According to SOGGA, the (110) surface of NiAl4 in I4/mmm (3.9 Å film) has an E_surf of 1.62 J/m^2.
According to SG4, a (101̄0)-oriented surface of Cu₆Y₂Ca in No. 191 (t_film = 6.3 Å) (remark: doubtful: it includes the strain energy of another functional's geometry) has an E_surf of 1.45 J/m^2.
At the LDA level, a (100)-oriented surface of Al₃Zr₂ in No. 43 (t_film = 9.6 Å) (remark: doubtful: it includes the strain energy of another functional's geometry) shows an E_surf of 1.99 J/m^2.
According to LDA+SOC, a (001)-oriented surface of Ni₂PtCo₃ in No. 141 (t_film = 5.3 Å) (remark: doubtful: it includes the strain energy of another functional's geometry) has an E_surf of 3.14 J/m^2.